First-principles data

According to r2SCAN+rVV10, the reaction Ge-Ge + H2O → Ge-OH + H-Ge of one molecule with one Ge-Ge bond in glassy GeSe (at one 2.5 Å bond picked as typical, with the attacked Ge bonded to 2 Se and 2 Ge, and the leaving Ge to 2 Se and 2 Ge at angles of 92°, 99° and 144° to the bond, before the molecule comes) (remark: a learned potential made the glass) has a Bader atomic charge Q of the attacked germanium centre of 0.54 e and a Bader charge on the leaving Ge atom of 0.50 e.